Calculated properties

C11b PdTi₂, (101) surface, 11.8 Å slab
functional: HSE
E_vac − EF: 3.2 eV

RuAsTe [P2₁/c, #14], (001) surface, 5.9 Å slab
functional: r²SCAN
remark: doubtful
E_vac − EF: 4.9 eV

YMg₅Ba₄ [P4/mmm, #123], (110) surface, 5.8 Å slab
functional: GGA-PBEsol
E_vac − EF: 2.6 eV

ReEuBa₂O₆ [Fm3̄m, #225], (110) surface, 6.0 Å slab
functional: GGA-PBEsol
remark: not the ground state
E_vac − EF: 2.6 eV